crystal; symmetry; theory; average volume per atom [A^3/atom]
Ce2TiPdAs2O2; No. 115; r²SCAN; 18.3
Ba4RhI3; No. 13; r2SCAN+rVV10; 42.0
BaPb2Te3; No. 71; r2SCAN+rVV10; 37.2
Fe3AuAl4; No. 123; r²SCAN; 13.1
V2RhAu; No. 123; r²SCAN; 14.4
Li5BrCl4; No. 12; r²SCAN; 17.5
YTiNi; No. 129; r²SCAN; 19.4
CaBi2HfO6; No. 146; r²SCAN; 15.0